DFT results

At the PBEsol level, the Sr-Mg-Zn compound SrMgZn2 (space group Amm2) shows a cell volume per atom of 24.1 Å^3/atom.